Computed values

Li4SnSiAs4 (Amm2) by PBEsol (remark: doubtful) -> unit-cell parameter c 10.64 Å
ordered Mg0.2Zn0.8O (R3m), (10-10) biaxial strain, ε = -2% by PBEsol -> unit-cell parameter c 38.61 Å, crystal density 5.222 g cm⁻³, avg. NN distance r_NN 1.960 Å, shortest Zn–neighbor distance in the first coordination shell 1.961 Å, maximum first-shell bond length around zinc 1.971 Å, strain component in the direction normal to (10-10) 2.239 %